Calculated properties

Compound & Theory & Remark & Density of the dielectric [g/cm3] & Relative permittivity of the insulating film at optical frequencies \\
\hline
interface between a-AlScO3 and GaN & DFT (r2SCAN) & a learned potential made the glass & 3.316 & 3.418 \\